We ran r2SCAN on Ag4MgPd3O8 [C2/m] and found that its 4d-projected electron count per Ag site in the occupied bands is 9.7, its barycentre of the filled part of the Ag 4d band referenced to the Fermi energy is -4.40 eV, its 4d-projected electron count per Pd site in the occupied bands is 8.1, its barycentre of the filled part of the Pd 4d band referenced to the Fermi energy is -4.46 eV, its 2p-projected electron count per O site in the occupied bands is 5.0 and its barycentre of the filled part of the O 2p band referenced to the Fermi energy is -4.97 eV.